DFT results

Pb2ZrTiO6 [P4mm] by HSE06 → computed direct band gap 3.94 eV, computed band-gap energy (incl. SOC) 3.19 eV, computed smallest direct gap including spin–orbit coupling (SOC) 3.65 eV
monoclinic CaCuO2 [P21/m, no. 11] by HSE06 → computed direct band gap 3.19 eV
monoclinic C6H14O6 [P21, no. 4] by HSE06 → computed direct band gap 7.28 eV, computed band-gap energy (incl. SOC) 7.11 eV
tetragonal BrNaORb2 [P4/mmm, no. 123] by HSE06 → computed direct band gap 2.25 eV, computed band-gap energy (incl. SOC) 2.24 eV